Computed values

DFT (r2SCAN) run on tetragonal Mn3Fe8AlS16 [P-4m2] finished: energy of formation = -0.7 eV per atom
DFT (PBE) run on cubic BaN2 [Pa-3], without spin polarization finished: energy of formation = -0.3 eV per atom [expt.: BaN2 (C2/c): formation enthalpy -172 kJ/mol]
r2SCAN+rVV10 run on KBaAu2Sb2 [P-3m1] finished: energy of formation = -0.7 eV per atom
DFT (r2SCAN) run on Sc3CSb [Pm-3m] finished: energy of formation = -0.9 eV per atom